Crystal & Symmetry & Case & Theory & Remark & Formation energy [eV] \\
\hline
tetragonal MgCoNi$_2$C & P4/mmm, no. 123 & Co$_\text{Mg}^{0}$, 30-site supercell, all Δμ = 0 relative to the elemental phases & BEEF-vdW & doubtful: it includes the strain energy of another functional's geometry & 1.77 \\
Ga4Se3S & C2/m & neutral Se-on-Ga antisite (site 4 of 4), 32-atom cell, from the pure elements & PET-OMat-S (machine-learned potential) & doubtful: it includes the strain energy of another functional's geometry & 2.49 \\